First-principles data

Calculations on HgPb2O2Cl2 [C2/m] with r2SCAN+rVV10 yield an elastic constant (C11) of 77.6 GPa, an elastic constant (C12) of 37.9 GPa, an elastic constant (C13) of 21.4 GPa, an elastic constant (C22) of 68.9 GPa, an elastic constant (C23) of 31.6 GPa and an elastic constant (C33) of 52.4 GPa.
Calculations on C6H3Li2N3O7 [P21] with r2SCAN with spin–orbit coupling yield a valence spin splitting of 0.00 meV and a conduction spin splitting of 0.00 meV.